Simulation summary

When the elementary step SiH3Cl* → SiH2Cl* + H* on the F-precovered (10.2 per nm²) Si-terminated IrSi(011) surface, axes b < a < c (cell cross-section 1.57 nm^2) is calculated with harmonic transition-state theory on r2SCAN+rVV10//rev-vdW-DF2 (remark: the same calculation in rev-vdW-DF2 missed its lab check on clean surfaces' barriers; the surface itself rearranges; the layer rearranges into a lower form than its reference; an adsorbed state may be short-lived; it may split as it lands; the layer has a lower arrangement that the search missed; the saddle has no imaginary mode on a rigid slab; counts from the reactant's rearranged layer; the top may be too high, as its layer is in a higher form than the reactant's; the search may have missed a lower arrangement of the layer; may include a further rebuilding of the surface; DFT didn't follow the whole path; may be too fast, as any rise to the separated fragments isn't counted), the lg(k_fwd/s⁻¹) at 200 °C is 11.7, the lg(k_fwd/s⁻¹) at 300 °C is 11.7 and the lg(k_fwd/s⁻¹) at 400 °C is 11.7. We ran GGA-PBEsol on the band of the rock of CH3 bonded to C (mixed with the skeletal bend at CH bonded to two C and N; skeletal bend at N bonded to two C and two Mo; the 6th highest in wavenumber of 8 such; one mode per cell) at the reacting site after the step SiH3(NiPr2) → SiH3* + NiPr2* on pristine Mo(110) slab (supercell cross-section 1.1 nm²) (remark: such values missed their lab check in r2SCAN+rVV10; the product may have lower forms) and found that its harmonic wavenumber is 431 cm^-1. We ran rev-vdW-DF2 on Al(CH3CH(CH2)CH3)2(iPr-amd) adsorbed on Al-terminated Ni2Al3(10-11) (iPr-amd: N,N'-diisopropylacetamidinate) (remark: some starts fell apart, so it may be short-lived) and found that its ΔZPE of adsorption is -0.02 eV, its net atoms-in-molecules (AIM) charge of the adsorbate is -1.78 e, its change in work function due to adsorption of one adsorbate per 1.93 nm² is -0.39 eV and its highest-frequency harmonic mode of the adsorbate is 3030 cm^-1. We ran r2SCAN molecular dynamics on one impact of a neutral 35 eV Ar atom on Si0.5Ge0.5(100)-(2×1), with one Cl on each dimer atom (incident along the normal, aimed at a point 0.1 Å from the highest Si atom, on a line that passes 0.64 Å from Cl 1.9 Å above the top and 0.10 Å from Si at the top, slab at 0 K, depths below the host's highest atom, negative above it) (remark: one trajectory, not a mean) and found that its potential energy gain after 1 fs is -0.01 eV, its potential energy gain after 6 fs is 0.07 eV, its potential energy gain after 11 fs is 1.00 eV, its potential energy gain after 16.2 fs is 6.56 eV, its potential energy gain after 22.6 fs is 15.54 eV and its potential energy gain after 24.4 fs is 13.97 eV. When the reduction of aqueous [WOF3(H2O)2] by one electron and one H⁺ to give [WF3(OH)(H2O)2] is calculated with ωB97M-V/SMD//B3LYP-D4 with 12 explicit outer waters (remark: the method's mean absolute error on like measurements is 0.19 V), the standard reduction potential vs. SHE is -0.78 V. When a free-standing (110) film of 10 cation layers cut from rock salt (Fm-3m) ZnO (2×2 cell, with 5 H2O taken up on each face per 51 Å² cell) is calculated with LDA on r2SCAN+rVV10 geometries (remark: not checked against measurements), the 0 K formation energy E_form relative to wurtzite bulk (P63mc) and H2O(g) is 67.4 meV per cation and the E_parent − E_wurtzite, wurtzite being P63mc is 216.6 meV per cation. When an O atom (neighbours Ga at 1.84 Å (which has 4 O), Ga at 1.88 Å (4 O), Zn at 1.95 Å (4 O)) in amorphous In-Ga-Zn oxide (In:Ga:Zn = 1:1:2) (defect-free, quenched sample 7) is calculated with r2SCAN ΔSCF (remark: not checked against measurements; a learned potential made the glass), the O 1s chemical shift in binding energy, referenced to the average of all O sites in the defect-free film is 0.45 eV. We ran rev-vdW-DF2 on the reaction Al(CH3CH(CH2)CH3)2(dmap)* → Al(CH3CH(CH2)CH3)2* + dmap* on Al-terminated NiAl(100) (dmap: 1-dimethylamino-2-propoxide) and found that its length of the breaking Al-O bond in the transition state is 3.36 Å, its magnitude of the imaginary frequency at the transition state in the rigid-slab approximation is 41 cm^-1 and its ZPE correction to the forward barrier is -0.04 eV. We ran rev-vdW-DF2 on Ti(N(CH3)2)4 adsorbed on Si-terminated C54-TiSi2(111) precovered with 13.2 H per nm² (cell cross-section 1.82 nm^2) (remark: this method missed its lab check on clean surfaces; the surface itself rearranges; the layer rearranges into a lower form than its reference; the layer has a lower arrangement that the search missed; the search may have missed a lower arrangement of the layer; may include a further rebuilding of the surface) and found that its adsorption energy, with more negative values meaning stronger binding is -1.61 eV. We ran DLPNO-CCSD(T)/CBS//B3LYP-D4 plus ωB97M-V/SMD solvation on the transformation of HCl plus Si(OH)3(OGeF3) into Si(OH)4 plus GeF3Cl under aqueous conditions (undissociated solutes at 1 mol L⁻¹ in pure water, no explicit solvent molecules) (remark: checked against only a few measurements) and found that its ΔG_rxn at 25 °C is -17.4 kJ/mol. When Si-site Mg adjacent to Si-site C (Mg(Si)–C(Si)) in quartz (silicon(IV) oxide) in P3221 (lowest-energy configuration for each charge state) is calculated with HSE06 (remark: energies and stresses disagree on it; not checked against measurements), the relaxation volume in charge state -2 with the Fermi level at the valence band maximum is -8.1 Å^3 and the relaxation volume for q = -2, E_F at the CBM is -41.8 Å^3. When an H atom (of a hydroxyl; nearest O at 0.972 and 2.47 Å; its O has Zn at 2.02 Å (which has 4 O), In at 2.12 Å (5 O), In at 2.37 Å (6 O); H at 1.73 Å) at two interstitial H from a split H2 (charge 0; as one H on metal and a hydroxyl; the metals nearest to either H are Zn at 1.7 Å, Zn at 1.8 Å, In at 2.7 Å, Zn at 2.7 Å and Zn at 2.7 Å) in amorphous oxide with a metal composition of In:Ga:Zn = 5:1:6 is calculated with r²SCAN (remark: such values missed their lab check, which had only other elements; a learned potential made the glass), the C_Q (e²qQ/h) of ²H is 0.279 MHz and the η_Q is 0.01. We ran DD-PBE0 on HSE06 geometries on Si-site Ag (Ag(Si)) in 4H-carborundum (4H polytype, charge 0, spin 3/2, on the hexagonal site of Si, about C3v symmetry, nucleus: Si with 4 C at 1.85 to 1.89 Å, 3.13 Å from the atom with the most spin, mean of 3 alike) (remark: the isotropic part lacks core polarization) and found that its Fermi-contact hyperfine coupling a for silicon-29 is 4.47 MHz and its ²⁹Si dipolar hyperfine coupling T (A∥ = a_iso + 2T) is -0.34 MHz. We ran optB88-vdW on rev-vdW-DF2 geometries on an ordered monolayer of the aminosilane C14H16F17NSi (O-H* + R-SiMe2(NMe2) → O-SiMe2R* + HNMe2, R = 1H,1H,2H,2H-perfluorodecyl) on hydroxylated m-ZrO2(-111), 4.5 bridging OH groups per nm² (coverage 2.25 molecules nm⁻², 1 per surface cell) (remark: this kind of calculation missed its lab check; such changes were mostly too negative) and found that its work function shift relative to the uncoated surface, from the vacuum potential step in the absence of band bending is 0.34 eV. We ran HSE06 on vanadium (V, which isn't a vacancy) on Sb's site in stibnite Sb2S3 in Pnma (on the 4c site with 5 S neighbours at a mean 2.70 Å, with the pure elements as reservoirs) (remark: a hybrid suits this metal reservoir poorly; not checked against measurements) and found that its ΔE_f(q = -3) with the Fermi energy at the VBM is 1.85 eV. When the gas-phase ion-pair formation e⁻ + W(CO)4(NCMe) → W(CO)4⁻ + MeCN⁺ + e⁻ (NCMe: acetonitrile) is calculated with PBE0-D3(BJ)//ωB97X-D3(BJ) (remark: not checked against measurements), the thermodynamic threshold energy at 0 K is 11.44 eV. When an unsupported ultrathin film of rutile-phase SnO2 (P42/mnm) consisting of 6 cation planes parallel to (110) (2x1 cell, bare film, Ga-doped at 2 Sn sites with 1 O vacancy, cell area 43 Å², dopants in the 2nd cation layer) is calculated with r2SCAN on r2SCAN+rVV10 geometries (remark: not checked against measurements), the solution energy (taking up β-Ga2O3 and giving off rutile SnO2) is 0.896 eV per Ga and the dopant-induced shift in the vacuum-level step ΔE_vac (dopant side minus far side) is 0.01 eV. When a surface Pt atom (bonded to 9 Pt, and to C of the adsorbate; 1.0 Å below the adsorbate-free surface's top heavy atom; one of 2 alike) beside the adsorbed product of the step Ru(dmbd)(CO)3 → C9H9O3Ru* + H* (Ru(dmbd)(CO)3 dissociates at a C-H bond of one of the diene's methyls; dmbd = 2,3-dimethylbutadiene) on Pt(111), with a quarter layer of O in fcc hollows (2×2) (coverage 0.94 per nm²) is calculated with r2SCAN ΔSCF on r2SCAN+rVV10 geometries (remark: its lab check passed, but had no case like this; the program warned about the relaxation's electronic state; the product may have lower forms), the Pt 4f7/2 core-level binding energy (CLBE, Fermi-level reference, aligned to one measured peak) is 71.33 eV, the Pt 4f7/2 BE shift from the substrate signal is 0.27 eV, the Pt 4f7/2 CLS in the initial-state approximation, relative to the substrate peak is -0.20 eV and the Pt 4f7/2 XPS shift due to final-state effects, measured from the substrate's own peak is 0.47 eV. We ran RPBE on r2SCAN geometries on Y on W's site in amorphous W2C (mean over sites) (remark: not checked against measurements; a learned potential made the glass; some hops end in hardly any well; sites were chosen for an easy hop of the host's atom) and found that its E_m into a neighbouring V_W is 0.27 eV and its E_a(vacancy hop) − E_a(W self-hop), from barrier difference minus vacancy binding is -1.37 eV. We ran r2SCAN+rVV10 on the reaction AlMe2* → AlMe* + Me* (further dissociation; following AlMe3 → AlMe2* + Me*; the grafted Al is bonded to three N and one Si of the surface) on bare β-Si3N4(0001) (slab area 1.50 nm² per cell) (remark: a ligand had already left the adsorbed group, unlike in the equation; the starting fragment isn't quite the equation's; charges from the smooth valence density) and found that its transition-state Bader charge of the reacting silicon atom is 2.89 e, its transition-state Bader charge of the reacting nitrogen atom is -2.26 e, its transition-state Bader charge of the reacting aluminum atom is 2.35 e and its transition-state Bader charge of the reacting carbon atom is -0.77 e. We ran r2SCAN with a full core hole on an O atom (neighbours Ga at 2.04 Å (which has 5 O), In at 2.14 Å (5 O), In at 2.26 Å (6 O), In at 2.26 Å (5 O); 2.24 Å from the defect) at an O vacancy (charge +2; the missing O was bonded to 3 In and 1 Ga; nearest metals In at 2.3 Å, In at 2.3 Å, Ga at 2.5 Å, In at 2.9 Å and Ga at 3.6 Å) in amorphous In-Ga oxide (In:Ga = 1:2) (remark: such values missed their lab check; a learned potential made the glass; includes a lasting rearrangement of the glass) and found that its shift in the O K-edge absorption threshold with respect to the same atom without the defect is -0.01 eV and its O K-edge XANES centroid shift (same atom, with defect minus without) is -0.62 eV. When the Sn(OH)3-NHSn(OH)3 + OH⁻ reaction in water (Sn–N cleavage, cluster model of an oxidized Sn nitride surface) (reactants plus 3 explicit H2O, etchant conc. 1 M, hydrolysis route) is calculated with LC-ωPBE-D3(BJ)/SMD//B3LYP-D4 (remark: this method missed its lab check; the metal has fewer neighbors than in many solids, so may react far more easily than its film; the metal may hold too few waters; ωB97M-V's barriers on metals are below measured ones; forms with a further bridge, which can be much lower, were left out), the overall free-energy barrier ΔG‡ (25 °C, largest climb from the reactants or any earlier minimum) is 65.4 kJ/mol and the common logarithm of the transition-state theory (TST) rate per bond per second in 1 molar etchant at 25 °C is 1.3. When O-vacancy hopping along the (110) twin boundary in monoclinic HfO2 (in the +2 charge state) is calculated with r²SCAN (remark: this method missed its lab check; no finite-size charge correction), the migration energy barrier in the [001] direction is 0.82 eV, the migration barrier in the plane, perpendicular to [001] is 0.85 eV and the migration barrier along the easiest direction, referenced to bulk is 0.01 eV. When the gas-phase oxidative addition WCp2 + GeH4 → WH(GeH3)Cp2 is calculated with ωB97X-D3(BJ), the Hirshfeld charge of W in the first reactant is 0.20 e, the internuclear distance of the reacting Ge–H bond in the second reactant is 1.53 Å, the Mayer bond order of the reacting Ge-H bond in the second reactant is 0.96 and the Hirshfeld charge at the Ge center of the second reactant is 0.24 e.